Computed values

DFT-r2SCAN run on the fcc Cu(111) / fcc Rh(111) junction, the lowest in energy of 3 small samples, listed from the bottom up, matched at 13:12 surface cells, strained by up to 1.1%, each crystal's close-packed rows turned from the last one's by 16°, with about 25% of the atoms exchanged at random between the two interfacial planes (remark: the mixing is imposed, and needn't be stable) finished: closest Cu–Rh contact between the copper below and the rhodium above = 2.46 Å
DFT-r2SCAN run on Cu-doped Σ7 (321)[-111] symmetric tilt grain boundary of fcc Rh, Rh-site substitution, solute areal density 3.7 nm⁻² finished: minimum Cu-Rh distance = 2.42 Å, net atomic charge of the Cu solute from Bader analysis = 0.17 e, normal expansion relative to the clean grain boundary = -0.11 Å